Within RPBE//r²SCAN+rVV10, the reaction Zr* + 4 F* + 3 CH4(g) → Zr vacancy + ZrF(CH3)3(g) + 3 HF(g) at a top Zr atom (originally bonded to 6 F; already out on the surface, 6.4 Å from its lattice site) on m-ZrO2(-111) fluorinated to 18.0 F per nm² (reconstructed surface, 1.33 nm² cell) (remark: r2SCAN+rVV10 missed its lab check on which materials etch; the last uptake includes an O atom's return to its site; the surface has many rebuilt forms, and lower ones may exist; the surface is metastable, as it has a lower form) is found to have an overall reaction energy, normalized per atom removed of 8.15 eV.
The reaction Sn* + 4 F* + 4 NH3(g) → Sn vacancy + Sn(NH2)4(g) + 4 HF(g) at a top Sn atom (originally bonded to 6 F) on SnF4(001) (1.65 nm² surface cell) was studied in r²SCAN+rVV10 (remark: this method missed its lab check on which materials etch), where its overall reaction energy, normalized per atom removed equals 6.84 eV.